According to MS1, CdZn3S4 [Amm2] (+0.8% biaxial strain in the (001) plane) has an atomic volume of 21.4 Å³ per atom. At the DFT-HSE06 level, CsMgZnBO3Br2 [R3] shows a lowest Γ-point phonon frequency excluding acoustic modes (imaginary reported as negative) of 33.16 cm-1. At the DFT-HSE06 level, Sc₄HfZrCo₆ [I4/mmm] shows a theoretical E_gap of 0.00 eV. At the mTASK level, Mg₂Al₂S₃Te₂ [P3̄m1] (ε_biax = -2.4% in the (0001) plane) shows a theoretical direct band gap of 4.541 eV. According to DFT-HSE06, Mg₄IrCu [I422] (at a pressure of 5 GPa) has an atomic volume of 17.1 Å³ per atom. At the DFT-PBEsol level, Cs₂N₃Br [P4/mbm] shows an elastic tensor component C33 of 28.35 GPa, an elastic tensor component C44 of 8.08 GPa, a Poisson's ratio (Hill) of 0.270, a longitudinal wave velocity of the polycrystalline aggregate of 2.648 km/s, an aggregate shear-wave velocity V_S of 1.485 km/s and a Debye temperature from elastic constants of 164.7 K. According to MACE-MPA-0 (machine-learned potential), YCr₂SiP [I4mm] (remark: not the ground state) has an elastic tensor component C11 of 135.1 GPa, an elastic tensor component C12 of 63.67 GPa, an elastic tensor component C13 of 73.34 GPa, an elastic tensor component C33 of 161.1 GPa and an elastic tensor component C44 of -8.05 GPa. At the DFT-PBEsol level, MgCd₂ZnSe₄ [R3m] shows an electron effective mass of 0.09 m0.